Task: estimate the ωB97M-V/C-PCM//B3LYP-D4 result for the aqueous cleavage of the Ti-O bond of Ti(OH)3-OSi(OH)3 (a cluster model of a silicate of Ti) by acid hydrolysis with H3O⁺ (hydrolysis in 1 M etchant with 3 extra explicit solvent waters) (remark: this method missed its lab check; the metal has fewer neighbors than in many solids, so may react far more easily than its film; the metal may hold too few waters; ωB97M-V's barriers on metals are below measured ones; forms with a further bridge, which can be much lower, were left out).
Answer: effective activation Gibbs energy at 25 °C (maximum rise above the lowest preceding minimum, reactants included) 37.7 kJ/mol and log10 k (Eyring, per bond, k in s⁻¹, 25 °C, 1 M etchant) 6.2

Q: What does ωB97M-V/SMD//B3LYP-D4 give for the Ga-O cleavage reaction in the wet etch of Ga silicate by aqueous OH⁻ (model cluster Ga(OH)2(H2O)-OSi(OH)3) (hydrolysis in 1 M etchant with 3 extra explicit solvent waters) (remark: this method missed its lab check; the metal has fewer neighbors than in many solids, so may react far more easily than its film; the metal may hold too few waters; ωB97M-V's barriers on metals are below measured ones; forms with a further bridge, which can be much lower, were left out)?
A: The effective activation Gibbs energy at 25 °C (maximum rise above the lowest preceding minimum, reactants included) is 67.1 kJ/mol and the log10 k (Eyring, per bond, k in s⁻¹, 25 °C, 1 M etchant) is 1.0.